Computed values

According to HSE06+D3, CF5NS2 (space group P-1) has an effective mass of electrons of 4.48 m0. According to mBEEF, C6H2F4O2 (space group P2_1/c) (at 1.5 GPa) has an effective mass of electrons of 0.62 m0. At the DFT-r2SCAN level, InAl7As8 (space group Pmm2) (remark: doubtful) shows an effective mass of electrons of 0.34 m0. According to vdW-DF2, strontium zincate (space group R-3m) (+1% (10-10) biaxial strain) has an effective mass of electrons of 0.48 m0. According to LAK, Pb3Zn2S5 (space group I-4m2) has an effective mass of electrons of 1.07 m0. According to DFT-HSE06, Li2TlICl2 (space group I-42m) has an effective mass of electrons of 0.56 m0. According to DFT-PBEsol, 9R perovskite barium metasilicate has an effective mass of electrons of 0.42 m0. According to rVV10, C4S6 (space group P2_1/c) (at 1.5 GPa) has an effective mass of electrons of 1.03 m0. According to DFT-PBEsol, Mg2CdZn4O7 (space group R3m) (-3% uniaxial deformation along [0001]) has an effective mass of electrons of 0.16 m0. According to GAM, H2GaCl5 (space group P1) has an effective mass of electrons of 0.77 m0. At the DFT-r2SCAN level, C3H9Br2IO (space group C2/c) (remark: doubtful: the k-points may have missed a band edge, or a crossing of bands) shows an effective mass of electrons of 2.07 m0. According to AK13, Mg4ZnS5 (space group R3m) (-0.75% uniaxial strain along [11-20]) has an effective mass of electrons of 0.45 m0. According to DFT (LDA), Sr2Y2O5 (space group P4/mmm) has an effective mass of electrons of 0.37 m0. At the DFT (LDA) level, tetragonal strontium hafnium oxide (+1.5% uniaxial deformation along [110]) shows an effective mass of electrons of 0.60 m0. According to DFT-r2SCAN, LiLuRhSb (space group F-43m) (lattice parameters set to LiScRhSb values) has an effective mass of electrons of 0.37 m0. According to DFT-r2SCAN, magnesium pyrovanadate (space group P-1) (+1.5% (001) biaxial strain) has an effective mass of electrons of 6.17 m0. At the DFT-r2SCAN level, CuNbO3 (space group C2/m) (+0.5% uniaxial strain along [001]) (remark: doubtful) shows an effective mass of electrons of 2.07 m0. At the rSCAN level, Sn3PtS8 (space group P-3m1) shows an effective mass of electrons of 0.55 m0. At the DFT-PBEsol level, Y6ScInN8 (space group C2/m) shows an effective mass of electrons of 0.26 m0. According to DFT-HSE06, Rb2LaBiTe4 (space group P2/m) (at 1 GPa) (remark: doubtful) has an effective mass of electrons of 0.26 m0. At the TASK level, CaCdPH (space group P6_3mc) (-2% (0001) biaxial strain) shows an effective mass of electrons of 0.45 m0. According to DFT-PBEsol, HgCdS2 (space group R3m) (on the lattice of HgZnS2) (remark: doubtful: the gap is so narrow that the bands may be inverted) has an effective mass of electrons of 0.04 m0. According to r2SCAN+D3(BJ), C2ZnN2Se2 (space group P2_1/c) has an effective mass of electrons of 1.13 m0. At the rev-vdW-DF2 level, NaZnI3 (space group C2/m) shows an effective mass of electrons of 0.27 m0. At the DFT-HSE06 level, RbKCu4Cl4I2 (space group Pm) shows an effective mass of electrons of 0.37 m0. According to DFT-r2SCAN, Cd2SeTe (space group P-4m2) has an effective mass of electrons of 0.09 m0. At the rev-vdW-DF2 level, GeAsS3 (space group C2/m) (lattice parameters set to SiAsS3 values) shows an effective mass of electrons of 0.47 m0. At the DFT-r2SCAN level, sodium aurate (space group Cmcm) (+3% uniaxial deformation along [010]) shows an effective mass of electrons of 0.75 m0. At the DFT-PBEsol level, BaSrZr2O6 (space group Amm2) (+1% biaxial strain in the (100) plane) (remark: doubtful: the result may have an error that comes from the set-up or the analysis) shows an effective mass of electrons of 0.62 m0. At the MS-B86bl level, lithium aluminium oxide (space group P6_3/mmc) shows an effective mass of electrons of 0.47 m0. At the HISS level, copper(II) metavanadate (space group P-1) (+2% strain along [001], no Poisson relaxation) shows an effective mass of electrons of 2.22 m0. According to DFT-PBEsol, tetragonal silicon(IV) sulfide (space group I-42d) has an effective mass of electrons of 0.50 m0.